Calculated properties

crystal; case; theory; remark; result
regular As-As bond with added O near the interface of Al2O3 on As-terminated In0.5Ga0.5As(001); d = 1.2 Å into In0.5Ga0.5As, interface 1: upper As-term. In0.5Ga0.5As(001)/Al2O3; r2SCAN meta-GGA; "one site in one model; not checked against measurements"; binding energy Eb referenced to an isolated O atom, positive for a bound state, with the defect charge unchanged at +1 5.39 eV
Si dangling bond (backed by two Si and one O) with added O near the interface of HfO2/SiO2 on Si(001); 0.5 Å from the bottom SiO2/Si(001) interface (interface 4), on the Si side; r2SCAN meta-GGA; "one site in one model; the site was built around H, so may be tight; a lower structure may be missing; not checked against measurements"; binding energy Eb referenced to an isolated O atom, positive for a bound state, with the defect charge unchanged at 0 5.88 eV
V_N–O complex near the Si3N4/polar GaN interface; 1.5 Å into amorphous Si3N4 from interface 1 (Ga face, (0001), of GaN); HISS; "one site in one model; the defect moves or rebonds away from this site; not checked against measurements"; "binding energy Eb referenced to an isolated O atom, positive for a bound state, with the defect charge unchanged at +1 7.94 eV; binding energy Eb referenced to an isolated O atom, positive for a bound state, with the defect charge unchanged at 0 7.42 eV; binding energy Eb referenced to an isolated O atom, positive for a bound state, with the defect charge unchanged at -1 7.15 eV; energy released on binding a free O atom when EF lies at the top of the GaN valence band 7.94 eV; binding energy relative to an isolated O atom with the Fermi level at midgap of GaN (positive = bound) 7.94 eV; O binding energy relative to the gas-phase atom (positive when bound, electron chemical potential at the GaN CBM) 7.15 eV"